Compound	Method	Ti-Cl distance (reacting bond in the first reactant) [Å]	Ti-Cl Mayer bond order (reacting bond in the first reactant)	Hirshfeld charge on the Ti in the first reactant [e]	H-F distance (reacting bond in the second reactant) [Å]	H-F Mayer bond order (reacting bond in the second reactant)
gas-phase reaction TiCl2F2 + HF → TiClF3 + HCl	ωB97X-D3(BJ)	2.17	1.15	0.63	0.93	0.97